HISS gives a regular Si-Si bond with added H and OH near the interface of SiO2 on Si0.5Ge0.5(001) strained to Si (Si0.5Ge0.5 side of interface 1, d = 1.6 Å) (remark: one site in one model; a lower structure may be missing; its depth differs with its charge; not checked against measurements) a binding energy (positive if bound) relative to a free H atom and a free OH radical (charge 0 before and after) of 5.48 eV, a binding energy (positive if bound) relative to a free H atom and a free OH radical (Fermi level at the VBM of Si0.5Ge0.5) of 5.48 eV, a binding energy (positive if bound) relative to a free H atom and a free OH radical (Fermi level at mid-gap of Si0.5Ge0.5) of 5.48 eV and a binding energy (positive if bound) relative to a free H atom and a free OH radical (Fermi level at the CBM of Si0.5Ge0.5) of 5.48 eV.
r2SCAN+rVV10//rev-vdW-DF2 predicts that SiI3CH3* → SiI2CH3* + I* on the Si/Ti-terminated C54-TiSi2(131) surface (lattice parameters a < b < c) (remark: the same calculation in rev-vdW-DF2 missed its lab check; it probably has a faster way to split; further bonds break past the saddle) has an Ea,app (from the gas-phase reactant) of -2.61 eV.
r2SCAN molecular dynamics gives a recoil event initiated on the phosphorus sublattice of InP (space group F-43m) (E_recoil = 15.7 eV, single run, T = 0 K, N = 144 atoms, CN = 4 (In), PKA direction [-0.08 -1 -0.75], 33° off the PKA→In bond vector, impact parameter b = 0.7 Å to P 4.1 Å ahead) a time of maximum potential energy of 235.4 fs, a distance of the primary knock-on atom (PKA) from its initial position when the potential energy is highest of 5.04 Å, a shortest In-In interatomic distance in the supercell during the trajectory of 2.51 Å, a shortest In-P interatomic distance in the supercell during the trajectory of 1.82 Å and a shortest P-P interatomic distance in the supercell during the trajectory of 1.85 Å.
HISS gives nitrogen replacing oxygen (NO) in ferroelectric orthorhombic HfO2 (O site type: 3 × Hf at mean 2.10 Å, spin polarization 1 μB at q = +2 and 0 μB at q = +1, metastable minimum used for q = +1) (remark: such values missed their lab check) a full width at half maximum of the emission band at 0 K for electron capture at charge +2 of 0.57 eV and a free-to-bound emission linewidth at 0 K (hole capture in charge state +1) of 0.57 eV.
HSE06-D3(BJ)//r2SCAN+rVV10 with a CCSD(T) cluster correction predicts that the reaction CH3(g) + H* → CH4(g) (abstraction by a radical) at a surface Ge atom next to Ge on Si(001)-(2×1):H (lateral cell size 2.36 nm²) (remark: r2SCAN+rVV10 missed its lab check on barriers) has an energy barrier relative to the adsorbed reactants of 0.11 eV, a TS energy relative to isolated reactants of -0.03 eV, a backward activation energy from the adsorbed product complex of 1.59 eV and an effective barrier with desorption included (largest climb from any state to a later one along the reaction path) of 0.14 eV.
harmonic transition-state theory on r2SCAN+rVV10//rev-vdW-DF2 predicts that the reaction Cu(Me-amd)* → Cu* + Me-amd* on Al-terminated θ-CuAl2(001) precovered with 6.2 C2H5 per nm² (1.46 nm² cell, Me-amd: N,N'-dimethylacetamidinate) (remark: the same calculation in rev-vdW-DF2 missed its lab check on clean surfaces' barriers; the layer has a lower arrangement that the search missed; the barrier may be far too high, as the path may not begin at the reactant's lowest pose; the saddle has no imaginary mode on a rigid slab; the surface itself rearranges; may be too fast, as any rise to the separated fragments isn't counted) has a decadic logarithm of the reactive sticking coefficient at 300 °C in the absence of blocking by the layer of 0.0.
r2SCAN gives an In atom (bonded to 6 O; to 5 O without the defect; 3.36 Å from the defect) at interstitial H (charge -1; as H on metal; nearest metals Ga at 1.5 Å, Ga at 2.8 Å, Ga at 3.0 Å, Ga at 3.3 Å and In at 3.4 Å) in amorphous InGaO_x (In/Ga = 1/2) (remark: such values missed their lab check, which had only other elements; a learned potential made the glass; usually not the lowest form at this charge) a quadrupole coupling constant C_Q of ¹¹⁵In of -180 MHz and an electric field gradient asymmetry parameter of 0.35.
r2SCAN+rVV10 gives the PtSe2(1L)/Al2Se3(1L) stack (polar Al2Se3, α-In2Se3 prototype) (PtSe2 (1×1) on the four-coordinate face of the polar monolayer (1×1), the latter strained to match and polarized toward the interface) (remark: not checked against measurements) a VBM energy at 0.20 of the Γ→M path referenced to the vacuum level above of -4.884 eV, a layer-resolved VBM weight (layer 1, numbered bottom to top) of 100 %, a layer-resolved VBM weight (layer 2, numbered bottom to top) of 0.00 %, a lowest conduction-band energy referred to the vacuum above (at 0.44 of the way from the zone centre to M) of -4.359 eV, a CBM weight on layer 1 from the bottom of 2 % and a CBM weight on layer 2 from the bottom of 98 %.
r2SCAN + T-matrix and Boltzmann transport gives chromium replacing aluminum (CrAl) in AlN (defect charge -1, spin moment 4 μB, concentration 1·10²⁰ cm⁻³, neglecting scattering by free electrons and holes) (remark: this method missed its lab check on dopants that give free carriers; the defect's scattering is probably a little low; leaves out scattering by the defect's spin or reorientation) a lattice thermal conductivity perpendicular to the c axis at 300 K of 134 W m-1 K-1 and a c-axis lattice thermal conductivity κL at 300 K of 139 W m-1 K-1.
r2SCAN+rVV10 gives the etch step (*Ge)2(*GeF)GeF + Br2(g) → (*Ge)2GeBrF + *GeBrF (Br2 breaking the Ge-Ge dimer bond) on Ge(100)-(2×1):F with one F per dimer atom (1.28 nm² slab model) (remark: its k-points omit Γ, so the gap may be too wide) a slab valence band maximum (VBM) including surface states, relative to vacuum, before reaction of -7.30 eV and a lowest unoccupied level of the slab relative to the vacuum level before reaction of -5.94 eV.
RPBE on rescaled r2SCAN geometries predicts that one oxygen atom introduced into the amorphous Zr41Si11N48 structure (one cell, highest-energy saddle of the lowest-barrier percolating path, nearby atoms: Zr 2.04 Å, Zr 2.06 Å, Si 2.36 Å, ZPE omitted) (remark: not checked against measurements; for H in metallic glasses such barriers are mostly above the measured ones; a learned potential made the glass) has an activation energy for permeation per atom relative to triplet O2 gas of -2.00 eV.
rev-vdW-DF2 predicts that solid Ba2(C9H19N4)4 (C9H19N4 has SMILES CC(=CC(C)=NN(C)C)[N-]N(C)C) (molecular solid crystallizing in P-1, primitive cell containing 1 formula unit) has a mass density of 1.443 g/cm3 and a wavenumber of the softest optical mode at Γ of 21 cm⁻¹.
r2SCAN predicts that an extra K atom in hydrogenated amorphous silicon, with 10% H (charge +1, mean over cells) (remark: a learned potential made the glass; a saddle is unconfirmed) has an E_strain of the glass (transition state of migration) of 2.02 eV.
r2SCAN predicts that the Si-Cl complex formed by replacing two Mo atoms with one Si and one Cl in Mo (space group Im-3m) (108-site supercell, 3.15 Å apart on lattice sites 2.73 Å apart, no shared host neighbours) has a nearest Cl–Mo separation of 2.43 Å and a displacement of Cl from the ideal lattice site of 0.47 Å.
r2SCAN ΔSCF on HSE06 geometries gives a Si atom (bonded to 3 N at 1.76 to 1.85 Å and 1 Si at 2.58 Å; 1.7 Å from the defect's centre; 4.5 Å into the amorphous Si3N4 from the interface at the Ga face (0001) of GaN) at an N vacancy (charge -1; 3.4 Å into the amorphous Si3N4 from the interface at the Ga face (0001) of GaN) in a stack of GaN capped with Si3N4 on its polar surfaces (remark: atoms' shifts narrowly missed their lab check; one small model of the interface; the frozen core made Si's shifts 12% too large in test molecules) a Si 2p core-level shift (CLS) referenced to the same atom in the defect-free cell of -1.93 eV.
r2SCAN gives an O atom (bonded to 1 In, 1 Ga and 2 Zn; 3.14 Å from the defect) at an O vacancy with one H 2.7 Å away (charge -1; as H on metal; the missing O was bonded to 2 In and 1 Zn; the metals nearest to the vacant site are Zn at 1.7 Å, In at 1.7 Å, In at 2.3 Å, Zn at 3.2 Å and In at 3.3 Å) in low-density non-crystalline InGaZnO4 (mass density 5.53 g/cm³) (remark: not checked against measurements; a learned potential made the glass; metals trap two of the electrons, and in HSE06 such forms are almost never as stable as charge +1; without the cell's charged background, about 0.2 eV higher per unit of positive charge; with the core hole its sign may differ) an initial-state oxygen 1s core-electron binding energy minus its mean value in the film without defects of 0.08 eV and an initial-state chemical shift of the O 1s XPS binding energy from the same atom's defect-free value of -0.12 eV.
r2SCAN gives a Zn atom (bonded to 5 O; to 4 O without the defect; 3.54 Å from the defect) at an O vacancy with one H 2.6 Å away (charge -1; as H on metal; the missing O was bonded to 2 In and 2 Zn; the metals nearest to the vacant site are Zn at 1.6 Å, In at 1.9 Å, In at 2.1 Å, Zn at 2.5 Å and Zn at 3.5 Å) in amorphous InGaZnO_x (In/Ga/Zn molar ratio 2/1/1) (remark: not checked against measurements; a learned potential made the glass; metals trap two of the electrons, and in HSE06 such forms are almost never as stable as charge +1; without the cell's charged background, about 0.2 eV higher per unit of positive charge; with the core hole its sign may differ) an initial-state zinc 1s core-electron binding energy minus its mean value in the film without defects of 0.03 eV and an initial-state chemical shift of the Zn 1s XPS binding energy from the same atom's defect-free value of 0.16 eV.
r2SCAN with semicore states predicts that a Zn atom (bonded to 4 O at 1.95 to 2.16 Å) in amorphous InZnO_x (In/Zn = 1/3) (pristine, quenched model 5) (remark: such values missed their lab check; a learned potential made the glass) has a ⁶⁷Zn quadrupole coupling C_Q (eQV_zz/h) of 27.1 MHz.
HSE06 predicts that iridium replacing aluminum (IrAl) in YAG (Y3Al5O12) (space group Ia-3d) (lattice site of multiplicity 16 and Wyckoff letter a, bonded to 6 O, bond lengths averaging 1.92 Å) (remark: spin-orbit coupling matters here, and is left out; less sure for a partly filled d or f shell; the host's gap may be too narrow) has a transition level ε(2+/+) measured from the VBM of 1.39 eV, a transition level ε(2+/+) measured down from the CBM of 4.89 eV, a transition level ε(+/0) measured from the VBM of 2.60 eV and a donor ionization energy (+/0) of 3.68 eV.
PBEsol on HSE06 geometries predicts that Mn on Sn's site in rutile SnO2 (space group P42/mnm) (charge +1, spin 2, about C2v symmetry, nucleus: Sn with 6 O at 2.06 to 2.09 Å, 3.16 Å from the atom with the most spin, mean of 2 alike) has a Voronoi atomic spin population ρ of 0.008 electrons.
r2SCAN+rVV10 predicts that a gain peak (mostly the wag of CH2 bonded to C and N) in the infrared difference spectrum (after less before, reacting groups only, field normal to the surface, 20 cm-1 line width) of the step O-H* + Hf(NEtMe)4 → O-Hf(NEtMe)3* + HNEtMe on Si(100)-(2×1), with one OH and one H on each dimer, and every OH on the same side of the row (1.2 nm² cell) (remark: the product may have lower forms) has a harmonic wavenumber of 1374 cm⁻¹.
PBEsol ΔSCF on r2SCAN geometries predicts that C on S's site next to Mo on W's site in 2H-WS2 (space group P63/mmc) (2H polytype, at the measured lattice, charge 0, atom: Mo with 1 C at 2.02 Å and 5 S at 2.41 to 2.43 Å, part of the defect) (remark: such values missed their lab check, which had only other elements) has a ΔEB(Mo 3d) relative to Mo_W (q = 0) of -0.17 eV.
rev-vdW-DF2 gives inward diffusion of N at the stepped Rh(211) surface (1.4 N atoms/nm², from its most stable site up to 2.15 Å deep to that 2.15 to 4.3 Å deep) (remark: not checked against measurements; not the effective barrier, as the route passes a lower minimum that would trap the atom) an ETS − EIS without zero-point energy of 2.21 eV.
r2SCAN predicts that single hydrogen atom at an oxygen vacancy site in amorphous In-Ga-Zn oxide, cation ratio In:Ga:Zn = 3:1:1 (charge state -1, H bonded to Ga (1.79 Å) and In (1.80 Å), closest O 2.50 Å away from H) (remark: a learned potential made the glass; this method's wavenumbers just missed their lab check) has a highest H vibrational frequency in the harmonic approximation of 1629 cm⁻¹ and a net Bader charge of H of -0.44 e.
r2SCAN with a full core hole predicts that an O atom (of a hydroxyl; neighbours Zn at 1.96 Å (which has 4 O), Zn at 1.96 Å (4 O), Zn at 2.19 Å (5 O); H at 0.978 Å; 0.98 Å from the defect) at interstitial H (charge +1; as a hydroxyl; nearest metals Zn at 2.4 Å, Zn at 2.5 Å, Zn at 2.5 Å, In at 2.6 Å and In at 3.0 Å) in amorphous InGaZnO_x (In/Ga/Zn molar ratio 2/1/2) (convolved with a 1 eV broadening function, energies calibrated on the observed peak of ZnO) (remark: such values missed their lab check; a learned potential made the glass; includes a lasting rearrangement of the glass) has a X-ray absorption onset E_onset at the O K edge (0.25 Mb criterion) of 533.91 eV, a spectral centroid Ec of the oxygen K-edge absorption in the range 528 to 548 eV of 539.55 eV, a position of the 1st of 3 absorption peaks at the O K edge of 536.4 eV, an O K-edge absorption peak energy (2nd of 3 peaks) of 537.9 eV and an energy of the 3rd of 3 peaks in the O K-edge XAS spectrum of 545.3 eV.
PBEsol predicts that C diffusion along the coincidence interface of Ir(111) with Ti-terminated TiN(111) (matched at 16:13 surface cells, rotated by 13.9°, TiN strained by 0.8% and 0.8%) (remark: the same calculation in r2SCAN missed its lab check; an idealized interface; metastable, as the host can rebuild around the defect) has an Ea along [-101], with any defect formation energy included of 2.71 eV, an Ea along [1-21], with any defect formation energy included of 2.71 eV, a minimum activation energy over directions, referenced to bulk diffusion of 0.97 eV and a difference between grain-boundary and bulk activation energies plus segregation energy (lowest-barrier direction) of -1.22 eV.
r2SCAN predicts that an O atom (bonded to 1 Ga and 3 Zn; 3.25 Å from the defect) at an O vacancy (charge 0; the missing O was bonded to 3 Ga; nearest metals Ga at 1.4 Å, Ga at 1.7 Å, Ga at 2.4 Å, Zn at 3.4 Å and Zn at 3.7 Å) in amorphous GaZnO_x (Ga/Zn = 1/2) (remark: such values missed their lab check; a learned potential made the glass; includes a lasting rearrangement of the glass) has a nuclear quadrupole coupling constant C_Q of ¹⁷O of -1.99 MHz and an electric field gradient asymmetry parameter of 0.22.
HSE06 predicts that substitutional C on an O site with added H near the amorphous HfO2/amorphous InGa3Zn2O8 interface (a-InGa3Zn2O8 side of interface 1, d = 1.9 Å) (remark: one site in one model) has a net magnetic moment (spin only) in charge state +1 of 0.00 Bohr magnetons.
DD-PBE0 on HSE06 geometries gives calcium replacing zirconium (CaZr) in monoclinic ZrO2 (charge -1, spin 1/2, about C1 symmetry, nucleus: Zr with 7 O at 2.04 to 2.24 Å, 2.12 Å from the atom with the most spin) (remark: this charge is never the stable one) a ⁹¹Zr quadrupole coupling constant CQ of -10.2 MHz and a Voronoi atomic spin population ρ of -0.016 electrons.
optB88-vdW//rev-vdW-DF2 predicts that Si2H6 adsorbed on Si-terminated TaSi2(10-12) precovered with 7.9 Br per nm² (lateral cell area: 1.53 nm²) (remark: the same calculation in rev-vdW-DF2 missed its lab check on clean surfaces; the surface itself rearranges; it may split as it lands; an adsorbate has partly split; the layer has a lower arrangement that the search missed; may include a further rebuilding of the surface; it binds differently on the clean surface) has a ΔΔE_ads vs. clean surface (positive = weaker binding) of 0.76 eV.
r2SCAN+rVV10 gives one H2 molecule in amorphous GeSe2 (at one cell's lowest site, centred 3.4 Å from the nearest atom of the undisturbed glass, closest contact H to Se 3.24 Å) (remark: not checked against measurements; a learned potential made the glass) a ΔE_sol (free gas → dissolved state, negative if exothermic) of -0.11 eV and a vibrational zero-point contribution to the solution energy E_sol of 0.05 eV.
LAK on r2SCAN geometries gives a Ga atom (bonded to 5 O; 3.85 Å from the defect) at an O vacancy (charge +2; the missing O was bonded to 3 Ga; nearest metals Ga at 2.4 Å, Ga at 2.5 Å, Ga at 2.7 Å, Ga at 3.1 Å and Ga at 3.7 Å) in amorphous Ga2O3 (remark: such values missed their lab check; a learned potential made the glass; includes a lasting rearrangement of the glass) a ⁷¹Ga NMR quadrupolar coupling parameter C_Q of 10.6 MHz.